First-principles data

formula, case, functional, remark, "base-10 logarithm of the per-site rate (s⁻¹, per free site) of barrier crossing from the gas at 1 Torr and 200 °C", "base-10 logarithm of the per-site rate (s⁻¹, per free site) of barrier crossing from the gas at 1 Torr and 300 °C", "base-10 logarithm of the per-site rate (s⁻¹, per free site) of barrier crossing from the gas at 1 Torr and 400 °C", "log10 k (s⁻¹) for barrier crossing from the adsorbed state, 100 °C", "log10 k (s⁻¹) for barrier crossing from the adsorbed state, 200 °C", "log10 k (s⁻¹) for barrier crossing from the adsorbed state, 300 °C"
α-cristobalite SiO2(101) with 4.9 single silanols per nm², "reaction O-ZrCl3* + H2O → O-ZrCl2(OH)* + HCl (co-reactant's ligand exchange; following O-H* + ZrCl4 → O-ZrCl3* + HCl; the grafted Zr is bonded to one O and one OH of the surface), 1.63 nm² cell", transition-state theory on RPBE//r2SCAN+rVV10, r2SCAN+rVV10 missed its lab check on barriers; the products lie above the transition state, -0.5, 0.1, 0.6, 3.9, 6.0, 7.3